Calculated properties

According to r²SCAN+rVV10, Zr3TiF8 (space group R3m) (remark: doubtful: it includes the strain energy of another functional's geometry) has an energy of mixing from TiF2 and ZrF2 in the R3m structure of 12.80 meV/atom.